First-principles data

[HSE06, with a core hole and no reference] InWO₄ (Pnma), element: O: mean O 1s BE (HSE06 with a core hole) = 528.26 eV
[HSE06, with a core hole and no reference] Ba₈Al₁₆O₃₁ (P1): mean O 1s BE (HSE06 with a core hole) = 529.27 eV